compound & space group & case & functional & remark & result \\
\hline
WTi$_4$C$_5$ & R$\bar{3}$m, No. 166 & - & DFT-PBE & - & density of states within about 0.4 eV of the Fermi energy 0.258 states/eV per atom \\
GdS & Fm$\bar{3}$m, No. 225 & V$_\text{Gd}^{0}$, 32-atom cell & DFT-PBEsol & not the ground state & density of states within about 0.4 eV of the Fermi energy 0.854 states/eV per atom; spin polarization near E$_F$ -64.71 %; total spin moment m$_s$ of the cell 102.2 μB; maximum atom-resolved spin moment 6.775 μB \\